Computed values

compound & symmetry & case & method & result \\
\hline
PbAt2 & P63mc & +2.4% uniaxial strain along [11-20], other dimensions held & HSE06 & theoretical minimum direct band gap 2.167 eV \\
ZnCo$_{3}$ & P$\bar{6}$m2 & - & GGA-PBEsol & lowest zone-centre optic mode frequency (negative when imaginary) 97.17 cm-1 \\